crystal, functional, remark, thermochemical threshold energy at 0 K [eV]
gas-phase ion-pair formation e⁻ + Mg(allyl) → Mg⁺ + allyl⁻ + e⁻, PBE0-D3(BJ)//ωB97X-D3(BJ), not checked against measurements, 7.81
gas-phase ion-pair formation e⁻ + InMe2(NMe3) → InMe(NMe3)⁺ + CH3⁻ + e⁻, ωB97M-V//ωB97X-D3(BJ), not checked against measurements, 7.69